According to PET-OMat-S (machine-learned potential), cubic ordered Mg0.75Zn0.25Se (Pm-3m, #221) has a bulk modulus K of 58 GPa. According to PET-OMat-S (machine-learned potential), trigonal Cd5 Hg1 S5 Se1 (P31m, #157) has a bulk modulus K of 51 GPa. According to PET-MAD-S 1.6 (machine-learned potential), tetragonal Al2 Cu1 Ir1 (P4/mmm, #123) has a bulk modulus K of 154 GPa. At the DFT (LDA) level, CuAu-I-type GaSb0.5As0.5 shows a bulk modulus K of 64 GPa. According to PET-OMat-S (machine-learned potential), CoNiSi4 (P4/mmm) has a bulk modulus K of 151 GPa. At the PET-OMat-S+D3(BJ) (machine-learned potential) level, monoclinic S2 Se2 Sn1 Zr1 (Pm, #6) shows a bulk modulus K of 37 GPa. According to PET-OMat-S (machine-learned potential), monoclinic Ge1 N4 Si1 Sn1 (P2_1/m, #11) has a bulk modulus K of 165 GPa. According to PET-MAD-S 1.6 (machine-learned potential), monoclinic Al2 Hf5 N2 Zr1 (Cm, #8) has a bulk modulus K of 131 GPa. At the PET-MAD-S 1.6 (machine-learned potential) level, monoclinic Ge6 Pb3 Si8 Sn3 (Pm, #6) shows a bulk modulus K of 59 GPa. According to PET-MAD-S 1.6 (machine-learned potential), rhombohedral Hf1 N8 Pb1 Si4 (R3m, #160) has a bulk modulus K of 171 GPa. At the PBE+D3 level, cubic Se1 Te3 (Im-3m, #229) shows a bulk modulus K of 60 GPa. At the DFT-PBE level, monoclinic Al1 N4 Sc2 Y1 (C2/m, #12) shows a bulk modulus K of 185 GPa.